HSE06 on r2SCAN geometries run on amorphous multicomponent oxide with In, Ga and Zn cations in a mole ratio of 1:1:2, H atom (neighbours Ga at 1.61 Å (which has 3 O), Ga at 1.79 Å (4 O); nearest O at 2.48 and 2.49 Å) at an O vacancy with one H 3.1 Å away (charge 0; as H on metal; the missing O was bonded to 2 Ga and 1 Zn; the metals nearest to the vacant site are In at 1.9 Å, Zn at 2.2 Å, Ga at 2.7 Å, In at 3.0 Å and Ga at 3.1 Å) (remark: not checked against measurements; a learned potential made the glass; it may ionize in a larger cell; this form is never the stable one in HSE06) finished: isotropic ¹H hyperfine coupling = 3.4 MHz, principal ¹H hyperfine value (smallest in size) = 2.3 MHz, principal ¹H hyperfine value (middle in size) = 2.4 MHz, principal ¹H hyperfine value (largest in size) = 5.5 MHz